First-principles data

| Formula | Case | Theory | Remark | Result |
|---|---|---|---|---|
| PtSSe on MoSe2 | - | r2SCAN+rVV10 with HSE06 band edges | this method failed a lab check: barrier for holes | Ev(MoSe2) - Ev(PtSSe) 0.354 eV |
| P6/mmm CoSn(0001) on P-4m2 HgCdTe2(100) [zincblende (110)] | - | r2SCAN+rVV10 with HSE06 band edges | this method failed a lab check: a barrier's change between two metals on one substrate | Schottky barrier to the conduction band -0.42 eV; Schottky barrier to the valence band 0.86 eV |
| V3Ge(100) (Pm-3n)/TiS3(001) (P2_1/m) | - | r2SCAN+rVV10 | - | minimum interfacial distance 2.25 angstrom; interface dipole -1.08 eV |
| P42/nmc HfO2(100) on P21/c Ba3As14(010) | - | r2SCAN+rVV10 | - | work per unit area to separate the interface into two free surfaces 0.62 J/m2; minimum interfacial distance 2.64 angstrom; interface dipole -2.29 eV |
| Rh(111) on top of CuAlO2(01−12) | - | r2SCAN+rVV10 | this method failed a lab check: a work of adhesion's change between two substrates | reversible work per unit area to separate the interface into two free surfaces 1.55 J/m2; interfacial work of adhesion (bounded above by 2γ of the metal) 1.55 J/m2; angle of contact 115 deg |
| CuMnAs(001) (P4/nmm)/HfSe3(101) (P2_1/m) | - | r2SCAN+rVV10 | this method failed a lab check: work of separation | work per unit area to separate the interface into two free surfaces 2.00 J/m2 |
| HfIr3(110) (Pm-3m)/ScAlN2(110) (Pmc2_1) [wurtzite (10-10)] | - | r2SCAN+rVV10 | this method failed a lab check: work of separation | work per unit area to separate the interface into two free surfaces 3.13 J/m2 |
| P3121 Se(10-10) on R-3c InF3(0001) | - | r2SCAN+rVV10 | - | work per unit area to separate the interface into two free surfaces 0.25 J/m2; minimum interfacial distance 2.91 angstrom; interface dipole -0.42 eV |
| P63/mmc MnAs(10-11) on F-43m BeS(110) | - | r2SCAN+rVV10 | this method failed a lab check: work of separation | work per unit area to separate the interface into two free surfaces 0.62 J/m2 |
| Cr(110) on ZnGa2O4(001) (spinel structure) | - | r2SCAN+rVV10 with HSE06 band edges | - | Schottky barrier to the conduction band 0.57 eV |
| amorphous Hf0.9Al0.1O1.95 on Ge | - | DFT (r2SCAN) | a learned potential made the glass; this method failed its lab check | density of the dielectric 8.418 g/cm3; optical dielectric constant of the insulator 3.997 |
| Pnma ThSe2(001) on P63/mmc SrCuAs(11-20) | - | r2SCAN+rVV10 | - | work per unit area to separate the interface into two free surfaces 1.40 J/m2; minimum interfacial distance 2.44 angstrom; interface dipole 1.69 eV |
| Al in place of Ge or Si at the interface of SiO2 on Si0.5Ge0.5(001) | 0.81×10¹⁴ per cm² | DFT (r2SCAN) | includes band bending; an idealized interface; this method failed its lab check | ΔV_dopant (electron energy, SiO2 − Si0.5Ge0.5) 0.44 eV |
| CoSn2(101) (I4/mcm)/NbRuSb(110) (F-43m) | - | r2SCAN+rVV10 | - | minimum interfacial distance 2.51 angstrom; interface dipole 0.59 eV |
| Pt2Ge3(100) (Pnma)/PrHg(110) (Pm-3m) | - | r2SCAN+rVV10 | - | work per unit area to separate the interface into two free surfaces 2.41 J/m2; minimum interfacial distance 2.64 angstrom; contact potential difference Φ(Pt2Ge3) − Φ(PrHg) 1.41 eV |
| CuZn(110) on TaN-ended TaN(0001) (ε-TaN structure) | - | r2SCAN+rVV10 | - | reversible work per unit area to separate the interface into two free surfaces 2.00 J/m2; interfacial work of adhesion (bounded above by 2γ of the metal) 2.00 J/m2; angle of contact 76 deg; vertical distance across the interface 2.09 angstrom |
| film of HfZn2 on ZnSe(110) | - | r2SCAN with HSE06 band edges | this method failed its lab check | Schottky barrier to the conduction band 0.33 eV; Schottky barrier to the valence band 1.96 eV |
| Ga2O3(0001) (R-3c)/GaPO4(0001) (P3_121) | - | r2SCAN+rVV10 | - | minimum interfacial distance 1.82 angstrom; interface dipole -2.37 eV |
| film of Sm on β-Ga2O3(100) | - | r2SCAN with HSE06 band edges | this method failed its lab check; 4f levels left out | Schottky barrier to the conduction band 0.36 eV; Schottky barrier to the valence band 3.83 eV |
| CdS(10-10) (P6_3mc)/HfO2(11-1) (P2_1/c) | - | r2SCAN+rVV10 | - | work per unit area to separate the interface into two free surfaces 0.80 J/m2; minimum interfacial distance 2.36 angstrom; interface dipole 0.63 eV |
| I23 Bi12GeO20(110) on P-4m2 AlInAs2(112) [zincblende (110)] | - | r2SCAN+rVV10 with HSE06 band edges | - | Ev(Bi12GeO20) - Ev(AlInAs2) -2.17 eV |
| film of LaZn4 on GaSb(001) | - | r2SCAN with HSE06 band edges | this method failed its lab check | Schottky barrier to the conduction band 0.12 eV; Schottky barrier to the valence band 0.42 eV |
| Ru(10-11)/h-BN monolayer | - | r2SCAN+rVV10 | - | energy per unit area to separate the interface into unrelaxed slabs 0.638 J/m2; out-of-plane spacing between the 2D layer and the electrode 2.809 angstrom; contact work function 5.064 eV; vacuum level with the sheet relative to that without it -1.383 eV |
| TaN(10-10) (P-6m2)/Si3Ge(210) (P-4m2) [diamond structure (310)] | - | r2SCAN+rVV10 | - | minimum interfacial distance 1.80 angstrom; interface dipole 0.74 eV |